the Ti2MoC3(001) surface (Pnma) (film 13.7 angstroms in thickness) was studied in DFT-HSE06 (remark: doubtful: it includes the strain energy of another functional's geometry), where its surface energy equals 3.47 J/m².
A sheet of PtSSe (P-3m1) (2 layers) was studied in r²SCAN+D3(BJ), where its electron affinity equals 5.06 eV.
Within r²SCAN+D3(BJ), the (010) surface of AuAg3 (C2/m) (8.6 Å film) is found to have a surface energy of 1.46 J/m².
Ga2S3 (I41md) was studied in DD-r²SCANH, where its computed widest gap near the Fermi level equals 4.490 eV and its computed gap between filled and empty levels equals 4.490 eV. In experiments on Ga2S3 (α), the band gap is 3.42 eV (77 K, transmission and reflectivity).
MnFeCo3Ni3 (C2/m) was studied in DFT-HSE06, where its net magnetic moment equals 1.86 μB per atom.
rhombohedral EuOF was studied in DFT-PBEsol, where its lattice constant a equals 3.872 Å, its lattice constant c equals 19.18 Å, its density equals 7.481 g/cm³, its mean distance to the nearest neighbour equals 2.345 Å and its shortest distance between two atoms equals 2.287 Å. When it is measured, a = 3.884, c = 19.344 Å (rhombohedral). When EuOF (phase not stated) is measured, the density is 7.37 g/cm³.
HfTaNiSi2 (C2/m) was studied in SOGGA, where its density of states within about 0.2 eV of the Fermi level equals 0.484 states/eV per atom.
Within DFT-PBEsol, Ga3AlAs4 (Cm) is found to have a computed widest gap near the Fermi level of 0.600 eV and a computed gap between filled and empty levels of 0.600 eV. As measured, Ga0.75Al0.25As (alloy, F-43m) has a band gap of 1.81 eV (film, 300 K, direct, reflectivity).
Within mBEEF, Hf4NbMoN6 (Amm2) is found to have a density of states within about 0.4 eV of the Fermi level of 0.299 states/eV per atom.
Within r²SCAN+rVV10, a 2D sheet of Sb4SeTe5 (P2/m) (2-layer-thick film) is found to have an ionization potential of 4.91 eV.
Within DFT-PBEsol, Ti2ZnAl (P4/mmm) is found to have an elastic constant C13 of 103.8 GPa, an elastic constant C33 of 159.6 GPa, an elastic constant C44 of 113.9 GPa, a Poisson's ratio (Hill average) of 0.295, a longitudinal speed of sound in a polycrystal of 6.228 km/s and a transverse speed of sound in a polycrystal of 3.360 km/s.
Within DFT-HSE06, the (111) surface of Sc6Al2O (Fm-3m) (20.2 Å film) (remark: doubtful: it includes the strain energy of another functional's geometry) is found to have a surface energy of 1.33 J/m².
Ga2Te2Se (Cc) was studied in DFT-r2SCAN, where its hole mass (harmonic mean over directions) equals 0.361 m_e and its energy of mixing from Ga2Se3 and Ga2Te3 in the Cc structure equals 1.560 meV/atom.
Within SevenNet-l3i5 (machine-learned potential), Zr2Co2Al (Immm) is found to have a volume of 16.2 Å³ per atom.
YCu2Sb2S2O4 (I4/mmm) was studied in r²SCAN+D3(BJ), where its density of states within about 0.4 eV of the Fermi level equals 0.286 states/eV per atom.
Within DFT-PBEsol, cobalt-site gallium (site 1 of 2) in Fe5Co3 (P4/mmm) (on 1 of 12 sublattice sites) is found to have a lattice constant a of 5.622 Å, a lattice constant c of 2.804 Å, a mean distance from the doped site to its 8 nearest neighbours of 2.474 Å and a change in volume per atom of 0.531 %.
Within PBEsol+DMFT, BaIrRhGa5 (C2/m) is found to have a largest lasting moment of a d shell in the paramagnet of 0.024 μB, a largest instantaneous moment of a d shell of 1.136 μB and a mass enhancement of the quasiparticles of 1.017.
the RhPt2Ga2(11-20) surface (P-3m1) (film 8.2 angstroms in thickness) was studied in DFT-r2SCAN, where its computed band gap equals 0.00 eV.
Within DFT-r2SCAN, magnesium-site cadmium (site 2 of 2) in Mg2ZrFeRh4 (P4/mmm) (on 1 of 8 sublattice sites) is found to have a substitution energy of 0.61 eV.
the Sc2Ni6Si(100) surface (C2/m) (film 8.3 angstroms in thickness) was studied in DFT-r2SCAN, where its mean distance to the nearest neighbour equals 2.334 Å, its distance between the film's outermost nuclei equals 6.553 Å and its shortest distance between two atoms equals 2.206 Å.
Within HSE12s, the CoFe(110) surface (Pm-3m) (film 4.0 angstroms in thickness) (remark: doubtful) is found to have a work function of 4.67 eV.
Within OFR2, Mo3VS6Se2 (Cm) is found to have a density of states within about 0.4 eV of the Fermi level of 0.339 states/eV per atom.
Within DFT-HSE06, mercury-site aluminum (site 1 of 3) in Hg5Zn2Te7 (F222) (on 1 of 10 sublattice sites) (remark: doubtful: it includes the strain energy of another functional's geometry) is found to have a substitution energy of 0.19 eV.
the Na4InBr5(100) surface (I4/m) (film 14.4 angstroms in thickness) was studied in DFT-HSE06, where its ionization potential equals 4.60 eV.
A neutral Ge vacancy (site 7 of 9) in Ge9Si2C (P3m1) (48-atom cell, from the pure elements) was studied in DFT-PBEsol, where its formation energy equals 1.79 eV.
A neutral germanium vacancy (site 2 of 2) in Si2CGe (Pmc21) (32 atoms per supercell) was studied in DFT-r2SCAN, where its mean outward shift of the defect site's first shell of neighbours equals -0.177 Å and its largest shift of a host atom equals 0.475 Å.
Bromine-site tellurium in H6AlO4Br (C2/c) (on 1 of 4 sublattice sites) was studied in r²SCAN+D3(BJ), where its net spin moment of the cell equals 1 μB and its largest spin moment on one atom equals 0.392 μB.
Within N12, a neutral Pb interstitial in Pb4S3Se (Fmm2) (32-atom cell, from the pure elements) (remark: doubtful: it includes the strain energy of another functional's geometry) is found to have a formation energy of 2.81 eV.
Within DFT-PBEsol, Co4Al5Si (C2/m) is found to have a formation energy of -0.50 eV per atom.
Within DFT-r2SCAN, zinc-site aluminum (next to 4 Te) in Zn3STe2 (C222) (on 1 of 12 sublattice sites) is found to have a lattice constant a of 4.220 Å, a lattice constant b of 7.002 Å, a lattice constant c of 9.476 Å, a mean distance from the doped site to its 4 nearest neighbours of 2.681 Å and a change in volume per atom of 1.107 %.
The (100) surface of Mg2LaPd2 (I4/mmm) (4.1 Å film) was studied in optB88-vdW, where its density of states within about 0.2 eV of the Fermi level equals 0.439 states/eV per atom.
Nb substituting for Ti (next to 7 Al and 7 Ti) in Ti3Al2 (R-3m) (1 in 21) was studied in DFT-PBEsol, where its substitution energy equals 0.22 eV.